Simulation summary

compound, space group, case, functional, remark, result, observed
LuN₄Zr₃, "Pm3̄m, No. 221", -, DFT-r2SCAN, -, volume per atom 12.3 Å^3/atom, -
ZnSiN2, P3m1, +0.75% uniaxial strain along [11-20], DFT-r2SCAN, -, strain averaged over the two transverse directions -0.184 %, -
ordered Ga₀.₈Al₀.₂P₀.₄As₀.₆, "R3m, No. 160", +1.5% biaxial strain in the (0001) plane, DFT-HSE06, -, "calculated minimum vertical band gap 1.694 eV; strain energy per atom 5.501 meV per atom; average in-plane normal stress (+ tensile, − compressive) 2.615 GPa", -
CaAuBi, P63mc, -, DFT-HSE06, -, calculated band gap 0.00 eV, -
BiCsKScTe₄, "P2/m, No. 10", -, DFT-r2SCAN, -, "lowest q = 0 optical phonon frequency ν_opt (minus sign if imaginary) 36.09 1/cm; relative permittivity εr (electronic contribution, averaged over directions) 8.422; orientationally averaged refractive index in the long-wavelength limit 2.902", -
3C-SiC, F-43m, -, DFT-PBEsol, -, orientation-averaged phonon thermal conductivity at 300 K 466.9 W/m·K; average lattice thermal conductivity of the isotopically pure crystal at 300 K 546.2 W/m·K, "thermal conductivity 5 W/(cm K) (3C, 298 K)"
Br₂La, "R3m, No. 160", "+2.4% biaxial strain in the (0001) plane, other dimensions held", optB88-vdW, "doubtful: the average over energy may be far from the value at the Fermi level itself, and can even change the other way", density of electronic states g(E) within roughly 0.2 eV on either side of the Fermi level 1.592 states/eV per atom, -
NbO₆Pb₂Sc, "Amm2, No. 38", -, PET-OMAD-S (machine-learned potential), -, isotropic shear modulus μ (Hill approximation) 46.75 GPa; polycrystalline Young's modulus (Hill) 122.0 GPa; Poisson's ratio νH in the Hill approximation 0.304; polycrystalline longitudinal sound velocity 4.601 km s⁻¹; polycrystalline shear wave velocity 2.440 km s⁻¹; θD from the mean sound velocity 339.2 K, -
FeOsRhGe, F-43m, -, DFT (LDA), -, net spin moment 0.95 μB/atom, -
ZnScGaSeS2Te, P1, -, DFT-PBEsol, -, "relative permittivity εr (electronic contribution, averaged over directions) 7.434; orientationally averaged refractive index in the long-wavelength limit 2.727", -
GaHg₂Y₃, "P4/mmm, No. 123", -, DFT-PBEsol, -, lowest q = 0 optical phonon frequency ν_opt (minus sign if imaginary) 50.29 1/cm, -
Ag₂CaS₂, "P3̄m1, No. 164", -, DFT-PBEsol, -, E_form -0.91 eV per atom, -